LiZnSn (space group F-43m, No. 216) by DFT-HSE06 => elastic constant C44 10.99 GPa, Poisson's ratio (Hill average) 0.388, longitudinal speed of sound in a polycrystal 3.103 km/s, transverse speed of sound in a polycrystal 1.325 km/s, elastic Debye temperature 165.5 K
Zn2GeSiP4 (space group I-4) by SevenNet-l3i5 (machine-learned potential) => elastic constant C44 42.31 GPa, Poisson's ratio (Hill average) 0.302, longitudinal speed of sound in a polycrystal 5.622 km/s, transverse speed of sound in a polycrystal 2.996 km/s, elastic Debye temperature 367.3 K
RuNiP (space group P-62m) by MACE-MPA-0 (machine-learned potential) => elastic constant C44 84.80 GPa, Poisson's ratio (Hill average) 0.353, longitudinal speed of sound in a polycrystal 6.123 km/s, transverse speed of sound in a polycrystal 2.918 km/s, elastic Debye temperature 429.4 K
Ag2ZnGeTe4 (space group I-4, No. 82) by PET-OMat-S (machine-learned potential) => elastic constant C44 20.92 GPa, Poisson's ratio (Hill average) 0.331, longitudinal speed of sound in a polycrystal 3.253 km/s, transverse speed of sound in a polycrystal 1.636 km/s, elastic Debye temperature 172.9 K
GeTiN2O (space group I4mm, No. 107) by SevenNet-0 (machine-learned potential) => elastic constant C44 25.66 GPa, Poisson's ratio (Hill average) 0.383
SnGe2C (space group R3m) by PET-OMAD-S (machine-learned potential) => elastic constant C44 40.48 GPa, Poisson's ratio (Hill average) 0.259, Vickers hardness (empirical estimate) 7.693 GPa, longitudinal speed of sound in a polycrystal 5.111 km/s, transverse speed of sound in a polycrystal 2.916 km/s, elastic Debye temperature 360.8 K
Ba3Hg2Cd2As4 (space group P-3m1, No. 164) by MACE-MPA-0 (machine-learned potential) => elastic constant C44 16.88 GPa, Poisson's ratio (Hill average) 0.313, longitudinal speed of sound in a polycrystal 2.993 km/s, transverse speed of sound in a polycrystal 1.561 km/s, elastic Debye temperature 167.1 K
WMo2Mn (space group F-43m, No. 216) by vdW-DF3-opt2 => elastic constant C44 111.3 GPa, Poisson's ratio (Hill average) 0.316, longitudinal speed of sound in a polycrystal 5.939 km/s, transverse speed of sound in a polycrystal 3.081 km/s, elastic Debye temperature 422.0 K
TiTa2Nb5 (space group I4/mmm, No. 139) by PET-OMat-S (machine-learned potential) => elastic constant C44 13.45 GPa, Poisson's ratio (Hill average) 0.444, longitudinal speed of sound in a polycrystal 4.351 km/s, transverse speed of sound in a polycrystal 1.387 km/s, elastic Debye temperature 179.0 K
HfNF (space group R-3m, No. 166) by PET-MAD-S 1.6 (machine-learned potential) => elastic constant C44 95.80 GPa, Poisson's ratio (Hill average) 0.351, longitudinal speed of sound in a polycrystal 5.274 km/s, transverse speed of sound in a polycrystal 2.524 km/s, elastic Debye temperature 374.2 K
HfRuNiSi2 (space group I-4m2, No. 119) by PET-OMat-S (machine-learned potential) => elastic constant C44 78.95 GPa, Poisson's ratio (Hill average) 0.311, longitudinal speed of sound in a polycrystal 5.707 km/s, transverse speed of sound in a polycrystal 2.990 km/s, elastic Debye temperature 408.3 K
Sb2O2Se (space group I4/mmm, No. 139) by DFT-PBEsol => elastic constant C44 2.04 GPa, Poisson's ratio (Hill average) 0.395
ordered Ba0.5Sr0.5Cu2 (space group P6/mmm, No. 191) by PET-OMat-S (machine-learned potential) => elastic constant C44 21.91 GPa, Poisson's ratio (Hill average) 0.288, longitudinal speed of sound in a polycrystal 3.428 km/s, transverse speed of sound in a polycrystal 1.872 km/s, elastic Debye temperature 217.1 K
Hf3ZrNb2N6 (space group P-6m2, No. 187) by MACE-MPA-0 (machine-learned potential) => elastic constant C44 145.0 GPa, Poisson's ratio (Hill average) 0.272, longitudinal speed of sound in a polycrystal 6.855 km/s, transverse speed of sound in a polycrystal 3.840 km/s, elastic Debye temperature 565.4 K
NaBiSTe (space group R3m, No. 160) by PET-OMAD-S (machine-learned potential) => elastic constant C44 21.96 GPa, Poisson's ratio (Hill average) 0.238, longitudinal speed of sound in a polycrystal 3.131 km/s, transverse speed of sound in a polycrystal 1.837 km/s, elastic Debye temperature 200.5 K
CsGeSb (space group P3m1, No. 156) by MACE-MPA-0 (machine-learned potential) => elastic constant C44 18.78 GPa, Poisson's ratio (Hill average) 0.287, longitudinal speed of sound in a polycrystal 3.247 km/s, transverse speed of sound in a polycrystal 1.773 km/s, elastic Debye temperature 178.4 K
LiCuInAlTe4 (space group I-4, No. 82) by PET-MAD-S 1.6+D3(BJ) (machine-learned potential) => elastic constant C44 21.81 GPa, highest zone-centre vibration of the computed cell 379.6 cm⁻¹, energy of mixing from Cu2InAlTe4 and Li2InAlTe4 in the I-4 structure 6.523 meV/atom, Poisson's ratio (Hill average) 0.318, longitudinal speed of sound in a polycrystal 3.462 km/s, transverse speed of sound in a polycrystal 1.790 km/s
Ag3VTe4 (space group P-43m, No. 215) by DFT-PBEsol => elastic constant C44 6.68 GPa, Poisson's ratio (Hill average) 0.323, longitudinal speed of sound in a polycrystal 2.356 km/s, transverse speed of sound in a polycrystal 1.204 km/s, elastic Debye temperature 128.0 K
Pt5Mg (space group P4/mmm, No. 123) by EAM (force field) => elastic constant C44 34.48 GPa, Poisson's ratio (Hill average) 0.382, longitudinal speed of sound in a polycrystal 3.572 km/s, transverse speed of sound in a polycrystal 1.561 km/s, elastic Debye temperature 208.7 K
Sc2NiAg (space group P4/mmm, No. 123) by PET-OMat-S (machine-learned potential) => elastic constant C44 42.33 GPa, Poisson's ratio (Hill average) 0.325, longitudinal speed of sound in a polycrystal 4.786 km/s, transverse speed of sound in a polycrystal 2.439 km/s, elastic Debye temperature 310.1 K
BaPd2Cu3 (space group P6/mmm, No. 191) by PET-OMat-S (machine-learned potential) => elastic constant C44 42.61 GPa, Poisson's ratio (Hill average) 0.316, longitudinal speed of sound in a polycrystal 3.987 km/s, transverse speed of sound in a polycrystal 2.070 km/s, elastic Debye temperature 261.9 K
Sn2HfS2Se4 (space group P3m1, No. 156) by PET-OMAD-S+D3(BJ) (machine-learned potential) => elastic constant C44 15.10 GPa, Poisson's ratio (Hill average) 0.260
CsZnSbCl6 (space group P312, No. 149) by PET-OMat-S (machine-learned potential) => elastic constant C44 5.04 GPa, Poisson's ratio (Hill average) 0.340, longitudinal speed of sound in a polycrystal 2.742 km/s, transverse speed of sound in a polycrystal 1.349 km/s, elastic Debye temperature 138.2 K
BiGaO3 (space group R-3, No. 148) by DFT (LDA) => elastic constant C44 32.35 GPa, Poisson's ratio (Hill average) 0.243, longitudinal speed of sound in a polycrystal 3.543 km/s, transverse speed of sound in a polycrystal 2.066 km/s, elastic Debye temperature 282.6 K